According to r²SCAN, InAl$_4$As$_2$Sb$_3$ (#8) has a volume of 27.6 Å³ per atom.
At the PET-OMat-S (machine-learned potential) level, the (010) surface of RhCu5 (C2/m) (7.3 Å film) shows a surface energy of 1.71 J/m².
According to mBEEF, a Sn-on-As substitution (site 2 of 2) in In$_4$As$_3$Sb (#115) (1 in every 12 substituted) has a calculated gap between filled and empty levels of 0.000 eV.
According to LDA, LaLuRh5B4 (Fmm2) has a calculated band gap of 0.00 eV.
According to r²SCAN, a Te-on-Se substitution (site 1 of 3) in Cu$_3$SbSe$_4$ (#31) (1 in every 16 substituted) has a substitution energy of 0.41 eV.
According to AK13, RuSbS (P21) has an electron effective mass of 1.75 electron masses.
At the r²SCAN level, Co$_4$Cu (#166) shows a volume of 10.9 Å³ per atom.
At the HSE06 level, a neutral Rb monovacancy (16-fold site) in Rb$_4$Au$_2$O (#12) (relative to the pure elements, supercell of 35 atoms) (remark: doubtful: it includes the strain energy of another functional's geometry) shows a formation energy of 1.76 eV.